Formula  Symmetry  System  experiment  Functional  Remark  Result
cubic Ca₃Al  Fm-3m, no. 225  -  -  DFT-PBEsol  -  bulk elastic modulus 28 GPa
tetragonal TiNiSi₂  P4/mmm, no. 123  -  -  DFT-r2SCAN  -  near-Fermi-level density of states (DOS, window half-width ≈ 0.2 eV) 0.457 states/eV per atom; mean magnitude of the group velocity on the Fermi surface 4.383 10⁵ m/s
tetragonal LiMg  P4/mmm, no. 123  -  -  DFT-r2SCAN  -  V/N 20 Å³/atom
orthorhombic W₃MoSe₈  Imm2, no. 44  -  -  rVV10  -  calculated direct gap E_g,dir 1.176 eV
rhombohedral FeCo₂  R3m, no. 160  (10-10) plane strained biaxially by +3%, remaining dimensions unchanged  -  DFT-PBEsol  -  mean in-plane stress σ_∥ (positive = tensile) 10.70 GPa
AuCuIn2  P-3m1  -  -  revPBE+D3(BJ)  -  V/N 20 Å³/atom
orthorhombic MgZnSiO₄  I2₁2₁2₁, no. 24  -  -  rigid-ion Morse (force field)  -  G_VRH 38.28 GPa; Hill-averaged Young's modulus 104.6 GPa; Voigt-Reuss-Hill Poisson ratio ν_VRH 0.366; polycrystalline longitudinal sound velocity 6.942 km/s; transverse acoustic velocity v_T in polycrystalline form 3.190 km/s; Debye temperature Θ_D from the average sound velocity 474.6 K
CsCl-type PdIn  -  -  -  DFT-PBEsol  -  C44 56.84 GPa; Voigt-Reuss-Hill Poisson ratio ν_VRH 0.387; polycrystalline longitudinal sound velocity 4.116 km/s; transverse acoustic velocity v_T in polycrystalline form 1.769 km/s; Debye temperature Θ_D from the average sound velocity 230.9 K
AlAs  Cmcm  -  AlAs (zincblende, F-43m): formation enthalpy -116.3 kJ/mol (300 K)  DFT-PBE  doubtful  formation energy from the elements -0.2 eV/atom
monoclinic SnMoS₄  P2₁/m, no. 11  -0.5% equibiaxial strain in (001)  -  PBE+D3(BJ)  -  near-Fermi-level density of states (DOS, window half-width ≈ 0.4 eV) 0.253 states/eV per atom; E_strain 0.597 meV per atom; mean in-plane stress σ_∥ (positive = tensile) -0.928 GPa
trigonal ScCu₂AlO₄  P-3m1, no. 164  -  -  LDA+U  -  V/N 11 Å³/atom
rhombohedral Co₃Ni₂Si₁₀  R-3m, no. 166  -0.8% equibiaxial strain in (11-20)  -  MACE-MPA-0 (machine-learned potential)  -  E_strain 1.659 meV per atom; mean in-plane stress σ_∥ (positive = tensile) -2.562 GPa
rhombohedral SnSi₄C₅  R3m, no. 160  -  -  PET-MAD-S 1.6 (machine-learned potential)  -  minimum optical phonon frequency ω_min at the Γ point (imaginary modes negative) 102.6 cm^-1
trigonal W₃Mo₅N₈  P-3m1, no. 164  -2% equibiaxial strain in (0001)  -  PET-OMAD-S (machine-learned potential)  -  V/N 10 Å³/atom
cubic MgCr₄O₈  F-43m, no. 216  (001) plane strained biaxially by +1%, remaining dimensions unchanged  -  DFT-PBE  -  magnetization M 0.8 μB per atom
tetragonal FePt₂  I4/mmm, no. 139  -  -  MS2  -  near-Fermi-level density of states (DOS, window half-width ≈ 0.2 eV) 0.599 states/eV per atom; mean magnitude of the group velocity on the Fermi surface 5.962 10⁵ m/s; electron spin polarization in an energy window around E_F -29.22 %; highest spin moment of any atom 3.134 μB